Simulation summary

With DFT (LDA), we obtain for a S dopant on an As site (site 3 of 4) in orthorhombic Al2Ga6As7Sb in No. 25 (1 in 14) (remark: doubtful: it includes the strain energy of another functional's geometry) a substitution energy of 0.15 eV.
With TM, we obtain for a monoclinic Ta2Zr3C5(100) slab in No. 12 (9.3 Å film) a density of states within about 0.2 eV of the Fermi level of 0.557 states/eV per atom.
Calculations on a (11-20)-oriented film of PdSe (about 11 Å thick, with S for the outermost Se) with mBEEF yield a work function of 5.66 eV.
With DFT-r2SCAN, we obtain for a Sn dopant on a vanadium site in cubic IrMoV2 in No. 225 (1 in 16) a density of states within about 0.4 eV of the Fermi level of 0.976 states/eV per atom.
With DFT (LDA), we obtain for Bi substituting for Ge in Mg2GeO4 in Fd-3m (1 in 8) (remark: doubtful: it includes the strain energy of another functional's geometry) a substitution energy of 3.50 eV.
Calculations on monoclinic MnPbBr4 in No. 10 with r2SCAN+D3(BJ)+SOC yield a magnetic moment of 0.83 μB per atom.
With DFT-PBEsol, we obtain for a Ta dopant on a Co site in B2 AlCo in No. 221 (1 in 16) a substitution energy of 3.10 eV.
With PET-OMat-S (machine-learned potential), we obtain for Zr3MnIn6 in Pm a formation energy of -0.17 eV per atom.
Calculations on Y2Pt10Al3Ga in Amm2 with DFT-PBEsol yield a density of states within about 0.4 eV of the Fermi level of 0.238 states/eV per atom and an energy of mixing from YPt5Al2 and YPt5Ga2 in the I4/mmm structure of -0.066 meV/atom.
With DFT (LDA), we obtain for the (10-10) surface of Zr2NiP2 in P63/mmc (13.0 Å film) a density of states within about 0.2 eV of the Fermi level of 0.354 states/eV per atom.
Calculations on rhombohedral Ti3Hf4C2N5 in No. 160 with DFT (LDA) (remark: doubtful: it includes the strain energy of another functional's geometry) yield a formation energy of -2.00 eV per atom.
Calculations on cubic CdNi4Y in No. 216 with BEEF-vdW yield a density of states within about 0.4 eV of the Fermi level of 0.931 states/eV per atom.
With evGW0@PBEsol, we obtain for OsGe in P213 a median energy of the optical transitions of 3.253 eV.
Calculations on a tetragonal Ga4Ag5(110) slab in No. 139 (21.0 Å film) with WC yield a density of states within about 0.2 eV of the Fermi level of 0.309 states/eV per atom.
Calculations on a neutral Mg vacancy in hexagonal Y2MgN in No. 194 (32-atom cell) with DFT-r2SCAN yield a mean outward shift of the defect site's first shell of neighbours of -0.009 Å and a largest shift of a host atom of 0.085 Å.
Calculations on monoclinic GaZnCuS3 in No. 8 with DFT-PBEsol yield a transverse speed of sound in a polycrystal of 2.867 km/s and an elastic Debye temperature of 360.2 K.
With DFT-r2SCAN, we obtain for monoclinic VFrTe2 in No. 15 a volume of 43.0 Å³ per atom.
With DFT (LDA), we obtain for the (100) surface of VCoNi2Si5 in Imm2 (7.6 Å film) (remark: doubtful: it includes the strain energy of another functional's geometry) a surface energy of 2.00 J/m².
Calculations on Hg substituting for In in InGa2AlP4 in Pm (1 in 4) with DFT (LDA) (remark: doubtful: it includes the strain energy of another functional's geometry) yield a substitution energy of 1.32 eV.
Calculations on a tetragonal Al2CuPtRu2(110) slab in No. 123 (8.5 Å film) with DFT-HSE06 (remark: doubtful: it includes the strain energy of another functional's geometry) yield a surface energy of 1.86 J/m².
Calculations on a cubic SnPdS(001) slab in No. 198 (9.2 Å film) with DFT-r2SCAN yield an ionization energy of 5.11 eV.
With SevenNet-0 (machine-learned potential), we obtain for a cubic RuNaRb2F6(110) slab in No. 225 (12.0 Å film) a surface energy of 0.36 J/m².
With DFT-PBEsol, we obtain for a trigonal Cu5Ni(11-20) slab in No. 164 (5.0 Å film) a work function of 4.56 eV.
Calculations on a cubic Sn2Ir(311) slab in No. 225 (7.7 Å film) with WC yield a density of states within about 0.2 eV of the Fermi level of 0.748 states/eV per atom.